Calculated properties

With optB86b-vdW, we obtain for MnFe$_{2}$ (Immm) (remark: not the ground state; doubtful: it includes the strain energy of another functional's geometry) a ΔE$_{f}$ of 0.03 eV atom⁻¹.
Calculations on Mo$_{3}$TiSi$_{2}$C$_{6}$ (P3m1) with PBEsol yield a ΔE$_{f}$ of 0.24 eV atom⁻¹.
Calculations on CoPt2Cu3 (Pmmm) with PET-OMat-S (machine-learned potential) yield a ΔE$_{f}$ of -0.09 eV atom⁻¹.
Calculations on Co$_{2}$WHf$_{3}$Ge$_{3}$ (Amm2) with AM05 (remark: doubtful: it includes the strain energy of another functional's geometry) yield a ΔE$_{f}$ of -0.62 eV atom⁻¹.
Calculations on Ni$_{2}$MnNb (I4/mmm) with r2SCAN+rVV10 yield a ΔE$_{f}$ of -0.18 eV atom⁻¹.
With r²SCAN, we obtain for AlScMg$_{2}$ (I4/mmm) a ΔE$_{f}$ of -0.17 eV atom⁻¹.
Calculations on Ti$_{2}$SnSrO$_{6}$ (R3) with PBEsol yield a ΔE$_{f}$ of -2.77 eV atom⁻¹.
Calculations on RhMn$_{5}$ (Amm2) with WC (remark: doubtful: it includes the strain energy of another functional's geometry) yield a ΔE$_{f}$ of -0.03 eV atom⁻¹.
Calculations on Ag2CuSiS2Se2 (C2) with HSE06 (remark: doubtful: it includes the strain energy of another functional's geometry) yield a ΔE$_{f}$ of -0.32 eV atom⁻¹.
With PBEsol, we obtain for Ba2GaTe4 (P21/m) a ΔE$_{f}$ of -1.12 eV atom⁻¹.
Calculations on TiFe$_{4}$Si$_{3}$ (P4/mmm) with AM05 (remark: doubtful: it includes the strain energy of another functional's geometry) yield a ΔE$_{f}$ of -0.77 eV atom⁻¹.
Calculations on SrAuNi4 (P-6m2) with PET-OMat-S (machine-learned potential) yield a ΔE$_{f}$ of -0.10 eV atom⁻¹.
With rev-vdW-DF2, we obtain for P$_{2}$SeS$_{2}$O$_{2}$ (C2/c) a ΔE$_{f}$ of -0.27 eV atom⁻¹.
Calculations on Sn$_{4}$CuPt$_{3}$Ba$_{2}$ (P$\bar{4}$m2) with PBEsol yield a ΔE$_{f}$ of -0.71 eV atom⁻¹.
Calculations on Bi$_{2}$Sn$_{3}$Se$_{3}$Te$_{3}$ (C2/m) with MACE-MPA-0 (machine-learned potential) yield a ΔE$_{f}$ of -0.30 eV atom⁻¹.
Calculations on C$_{18}$H$_{12}$CuS$_{12}$ (P$\bar{1}$) with r2SCAN+D3(BJ) yield a ΔE$_{f}$ of 0.03 eV atom⁻¹.
Calculations on GeTiS2Te2 (P-3m1) with r²SCAN (remark: doubtful: it includes the strain energy of another functional's geometry) yield a ΔE$_{f}$ of -0.50 eV atom⁻¹.
Calculations on CrHf$_{4}$CN$_{4}$ (I4mm) with PBEsol yield a ΔE$_{f}$ of -1.52 eV atom⁻¹.
With HSE06, we obtain for AgKO$_{2}$ (Cmcm) a ΔE$_{f}$ of -0.60 eV atom⁻¹.
Calculations on Sn2S3Se (P-1) with rev-vdW-DF2 yield a ΔE$_{f}$ of -0.46 eV atom⁻¹.
With optPBE-vdW, we obtain for U2Nb (I4/mmm) a ΔE$_{f}$ of 0.11 eV atom⁻¹.
Calculations on CuSO$_{4}$ (I$\bar{4}$) with MACE-MPA-0 (machine-learned potential) (remark: doubtful: it relaxed to a cell whose proportions differ from the given one's by over 8%) yield a ΔE$_{f}$ of -1.23 eV atom⁻¹. When CuSO4 (orthorhombic, Pnma) is measured, the formation enthalpy is -771.4 kJ/mol, or -1.333 eV/atom.
Calculations on NbIr2 (Cmcm) with PBEsol yield a ΔE$_{f}$ of -0.47 eV atom⁻¹.
With HSE06+D3(BJ), we obtain for Mo$_{2}$SnS$_{5}$Te (P3m1) (remark: doubtful: it includes the strain energy of another functional's geometry) a ΔE$_{f}$ of -0.55 eV atom⁻¹.